Computed values

[SevenNet-0 (machine-learned potential)] tetragonal ZrTaCoSi2 (space group I-4m2): formation energy = -0.60 eV atom⁻¹